Calculated properties

With PBE, we obtain for Sc4ZrAlSi4 in #38 an atomic volume of 18.6 Å³/atom.
Calculations on B7C10N3 in #115 with r2SCAN yield a calculated density of 3.24 g/cc, an energy relative to competing phases of 232 meV/atom, an E_coh of 6.91 eV per atom and an electronic DOS g(E_F) of 0.10 per eV per atom.
Calculations on Na2TiTaO5F in #7 with r2SCAN yield a calculated density of 5.43 g/cc, an energy relative to competing phases of 18 meV/atom and an E_coh of 6.01 eV per atom.
Calculations on Ca6Ti6GeF40 in #1 with r2SCAN+U yield a formation enthalpy of -3.77 eV per atom.
With r2SCAN, we obtain for CaFeRhAs2 in #119 a maximum atomic magnetic moment μ_max of 2.62 Bohr magnetons, a saturation magnetisation μ_0M_s of 0.00 T, a spin polarization ratio at the Fermi energy (absolute value) of 0.0 % and a ferromagnetic stabilization energy relative to the lowest competing magnetic order of -134 meV per magnetic atom.
Calculations on ReNi2Ir3 in #189 with r2SCAN yield a magnetization M of 0.00 μB/atom.
Calculations on LiPdPtZn in #216 with r2SCAN yield an elastic shear modulus of 59 GPa and an elastic modulus of 156 GPa.
Calculations on LiNiRuO4 in P2/m with r2SCAN+U yield a formation enthalpy of -1.41 eV per atom.
Calculations on MnPtO4 in #109 with PBEsol yield a formation enthalpy of -1.13 eV per atom.
With PBEsol, we obtain for Ti2Ta5Ga3C4 in #194 an atomic volume of 13.4 Å³/atom.
Calculations on Cs3Hg4F13 in #139 with r2SCAN yield a formation enthalpy of -1.89 eV per atom.
Calculations on YHf2SbO8 in #1 with r2SCAN with spin-orbit coupling yield a r²SCAN spin-splitting energy ΔE at the VBM of 6 meV, a valence-band-edge Rashba constant calculated with r²SCAN of 0.04 eV Å, a conduction-band-edge spin splitting calculated with r²SCAN of 1 meV, a r2SCAN Rashba coefficient α_R at the CBM of 0.06 eV Å and a uniaxial spin fraction at the CB edge (r2SCAN) of 73 %.